DFT results

wurtzite BeO (P63mc), B on O's site, charge -3 by r2SCAN -> separation between boron and its 5th closest neighboring beryllium atom 1.78 Å, bond-stretching force constant k between B and its 5th closest Be atom 7.8 eV/Å², separation between boron and its 6th closest neighboring beryllium atom 1.98 Å, bond-stretching force constant k between B and its 6th closest Be atom 1.2 eV/Å²